compound	system	method	remark	apparent barrier (transition state vs. separated reactants) [eV]	Ea from the adsorbed state [eV]	ΔEr for forming the adsorbed products from the non-interacting reactants [eV]	overall reaction energy, separated reactants to separated products [eV]
a-SiO₂ slab with 4.1 surface OH per nm²	reaction O-H* + Ru(EtCp)2 → O-Ru(EtCp)* + EtCpH (Ru(EtCp)2 = bis(ethylcyclopentadienyl)ruthenium) at a full inhibitor layer of pivalic acid (bound by tBuCOOH + OH* → C5H9O2* + H2O; 2.8 per nm²), 1.45 nm² supercell	r2SCAN+rVV10	not checked against measurements; one patch of a glass that a learned potential made; the slab has a lower form	2.68	3.34	1.97	1.98